{"compound": "ZnHfO3", "space_group": "R-3c", "method": "DD-RSH-CAM with spin-orbit coupling", "computed Eg^dir − Eg (DD-RSH-CAM) [eV]": 0.03}
{"compound": "Ag2GeSeS2", "space_group": "Cmc2_1", "method": "DD-RSH-CAM with spin-orbit coupling", "computed Eg^dir − Eg (DD-RSH-CAM) [eV]": 0.00}
{"compound": "MgCs2Br4", "space_group": "Pnma", "method": "DD-RSH-CAM with spin-orbit coupling", "computed Eg^dir − Eg (DD-RSH-CAM) [eV]": 0.00}
{"compound": "ordered Mg0.5Zn0.5O", "space_group": "Pna2_1", "method": "DD-RSH-CAM with spin-orbit coupling", "computed Eg^dir − Eg (DD-RSH-CAM) [eV]": 0.00}
{"compound": "calcite-type scandium orthoborate", "method": "DD-RSH-CAM", "computed Eg^dir − Eg (DD-RSH-CAM) [eV]": 0.03}
{"compound": "ScSbS3", "space_group": "Pnma", "method": "DD-RSH-CAM with spin-orbit coupling", "computed Eg^dir − Eg (DD-RSH-CAM) [eV]": 0.07}
{"compound": "lead(II) oxalate (PbC2O4)", "space_group": "C2/c", "method": "DD-RSH-CAM with spin-orbit coupling", "computed Eg^dir − Eg (DD-RSH-CAM) [eV]": 0.02}
{"compound": "RhSbTe", "space_group": "P2_13", "method": "DD-RSH-CAM with spin-orbit coupling", "computed Eg^dir − Eg (DD-RSH-CAM) [eV]": 0.27}
{"compound": "GaZn2AgSe4", "space_group": "I-42m", "method": "DD-RSH-CAM with spin-orbit coupling", "computed Eg^dir − Eg (DD-RSH-CAM) [eV]": 0.00}
{"compound": "wollastonite (CaSiO3)", "space_group": "P-1", "method": "DD-RSH-CAM", "computed Eg^dir − Eg (DD-RSH-CAM) [eV]": 0.16}
{"compound": "ZnHg2S3", "space_group": "Cmc2_1", "method": "DD-RSH-CAM with spin-orbit coupling", "computed Eg^dir − Eg (DD-RSH-CAM) [eV]": 0.00}
{"compound": "La2C3N6", "space_group": "C2/c", "method": "DD-RSH-CAM with spin-orbit coupling", "computed Eg^dir − Eg (DD-RSH-CAM) [eV]": 0.37}
{"compound": "zinc gallium sulfide (ZnGa2S4)", "space_group": "P-42m", "method": "DD-RSH-CAM with spin-orbit coupling", "computed Eg^dir − Eg (DD-RSH-CAM) [eV]": 0.00}
{"compound": "ordered Mg0.2Zn0.8O", "space_group": "Cmc2_1", "method": "DD-RSH-CAM with spin-orbit coupling", "computed Eg^dir − Eg (DD-RSH-CAM) [eV]": 0.00}
{"compound": "Mg2Ge3O8", "space_group": "C2/m", "method": "DD-RSH-CAM with spin-orbit coupling", "computed Eg^dir − Eg (DD-RSH-CAM) [eV]": 0.25}
{"compound": "TiS3", "space_group": "P21/m", "method": "DD-RSH-CAM", "computed Eg^dir − Eg (DD-RSH-CAM) [eV]": 0.03}
{"compound": "InSb3Se6", "space_group": "P21/m", "method": "DD-RSH-CAM with spin-orbit coupling", "computed Eg^dir − Eg (DD-RSH-CAM) [eV]": 0.07}